First-principles data

## amorphous Si-O-C network in which 9% of the atoms are C and none are H (model stoichiometry Si42C10O64), reaction Si-C + H2 → Si-H + H-C of one molecule with one Si-C bond, at one 1.98 Å bond picked for a low transition state and for a low product, with the attacked Si bonded to 3 O and 1 C, and the leaving C to 4 Si at angles of 108°, 108° and 120° to the bond
r²SCAN+rVV10 results
remark: the glass is a bond-switching model
zero-point correction to the energy of the molecule beside the bond before it reacts (relative to the free gas and the empty glass): 0.05 eV
zero-point correction to the reaction energy (from the free gas and the empty glass): 0.30 eV

## amorphous SiO2, reaction Si-O + CH3OH → Si-OCH3 + H-O of one molecule with one Si-O bond, at one 1.63 Å bond picked as typical, with the attacked Si bonded to 4 O, and the leaving O to 2 Si at an angle of 126° to the bond
r²SCAN+rVV10 results
remark: a learned potential made the glass
zero-point correction to the energy of the molecule beside the bond before it reacts (relative to the free gas and the empty glass): 0.10 eV
zero-point correction to the reaction energy (from the free gas and the empty glass): 0.09 eV

## glassy phosphosilicate network of composition Si32P4O74 with 0.125 P atoms per Si, reaction Si-O + H2O → Si-OH + H-O of one molecule with one Si-O bond, for cleavage of one 1.62 Å bond selected for a low transition-state energy, where the attacked Si has 4 O neighbors and the departing O has 2 Si neighbors, with an Si–O–Si angle of 132°
r²SCAN+rVV10 results
remark: the glass is a bond-switching model
zero-point correction to the energy of the molecule beside the bond before it reacts (relative to the free gas and the empty glass): 0.12 eV
zero-point correction to the transition-state energy (relative to the free gas and the empty glass): -0.01 eV
zero-point correction to the reaction energy (from the free gas and the empty glass): 0.11 eV

## hydrogenated amorphous SiCN with 39 atomic percent hydrogen (simulated as Si36N22C28H54), reaction Si-CH3 + HF → Si-F + CH4 of one molecule with one Si-CH3 bond, one site picked for a low-lying TS, d(Si–C) = 1.87 Å, attacked Si bound to 2 N + 2 C, leaving C to 3 H + 1 Si, ∠Si–C–X = 110°, 111°, 113°
r²SCAN+rVV10 results
remark: the glass is a bond-switching model
zero-point correction to the energy of the molecule beside the bond before it reacts (relative to the free gas and the empty glass): 0.06 eV
zero-point correction to the reaction energy (from the free gas and the empty glass, with the by-product removed to the gas): 0.05 eV

## a-Si2N2O, reaction Si-N + NH3 → Si-NH2 + H-N of one molecule with one Si-N bond, scission of a representative 1.72 Å bond, with 4 N around the attacked silicon and 3 Si around the leaving nitrogen, whose other bonds lie 118° and 128° from it
r²SCAN+rVV10 results
remark: a learned potential made the glass
zero-point correction to the energy of the molecule beside the bond before it reacts (relative to the free gas and the empty glass): 0.17 eV

## methylated silica glass (SiCOH) with three Si atoms for every two methyl groups (simulation cell Si27C18O45H54), reaction Si-O + HF → Si-F + H-O of one molecule with one Si-O bond, scission of a representative 1.63 Å bond, with 3 O and 1 C around the attacked silicon and 2 Si subtending 148° at the leaving oxygen
r²SCAN+rVV10 results
remark: the glass is a bond-switching model
zero-point correction to the energy of the molecule beside the bond before it reacts (relative to the free gas and the empty glass): 0.08 eV
zero-point correction to the reaction energy (from the free gas and the empty glass): 0.10 eV

## 7 at.% F-doped silica glass (SiOF) modeled as Si36F8O68, reaction Si-F + HCl → Si-Cl + HF of one molecule with one Si-F bond, attack at Si bearing 1 F and 3 O, leaving F attached to 1 Si, one 1.57 Å bond chosen as representative
r²SCAN+rVV10 results
remark: the glass is a bond-switching model
zero-point correction to the energy of the molecule beside the bond before it reacts (relative to the free gas and the empty glass): 0.03 eV
zero-point correction to the transition-state energy (relative to the free gas and the empty glass): -0.01 eV
zero-point correction to the reaction energy (from the free gas and the empty glass, with the by-product removed to the gas): 0.04 eV

## amorphous organosilicate dielectric (SiCOH) containing one -CH3 group per silicon atom (simulated as Si22C22O33H66), reaction Si-O + NH3 → Si-NH2 + H-O of one molecule with one Si-O bond, a single 1.63 Å bond, picked for its low TS energy, between the attacked Si (bound to 3 O, 1 C) and the leaving O (bound to 2 Si, bond angle 140°)
r²SCAN+rVV10 results
remark: the glass is a bond-switching model; other bonds change too
zero-point correction to the energy of the molecule beside the bond before it reacts (relative to the free gas and the empty glass): 0.13 eV